{"formula": "W", "sg": "Im-3m", "case": "Co migration by the vacancy mechanism, on W's site, paired with a vacancy of W", "xc": "optB86b-vdW on r²SCAN geometries", "remark": "not checked against measurements", "Em (3D) [eV]": 1.61, "highest saddle-point energy for solute jumps, relative to the most stable solute–vacancy pair [eV]": 0.60, "Eb(solute–vacancy), with Eb > 0 for attraction [eV]": 0.19}